At the HSE06 hybrid DFT level, the (11-20) surface of RbLi2BiCl6 (R-3) (9.9 Å film) shows a calculated smallest valence-to-conduction band gap at the same k-point of 4.515 eV. According to HISS, the (001) surface of monoclinic AgRbS3 (C2/c, monoclinic) (3.5 Å thick layer) has a calculated smallest valence-to-conduction band gap at the same k-point of 3.551 eV. According to HSE06 hybrid DFT, trigonal Ca2BaBr6 (P-31m, trigonal) has a calculated smallest valence-to-conduction band gap at the same k-point of 5.904 eV. At the HSE06 hybrid DFT level, the (010) surface of orthorhombic Cd3S2Te (Imm2, orthorhombic) (19.3 Å thick layer) shows a calculated smallest valence-to-conduction band gap at the same k-point of 1.614 eV. At the HSE06 hybrid DFT level, rhombohedral Pb2BaC2O6F2 (R-3m, rhombohedral) shows a calculated smallest valence-to-conduction band gap at the same k-point of 5.439 eV. At the HSE06 hybrid DFT level, the (11-20) surface of hexagonal Sc2GeTe (P6_3/mmc, hexagonal) (4.0 Å thick layer) shows a calculated smallest valence-to-conduction band gap at the same k-point of 1.091 eV. According to HSE03, the (100) surface of orthorhombic Ga3In2AsSb4 (Imm2, orthorhombic) (4.4 Å thick layer) has a calculated smallest valence-to-conduction band gap at the same k-point of 1.198 eV. At the DFT (PBEsol) level, the (010) surface of monoclinic ZnLiNaSe2 (C2/m, monoclinic) (6.1 Å thick layer) shows a calculated smallest valence-to-conduction band gap at the same k-point of 1.235 eV.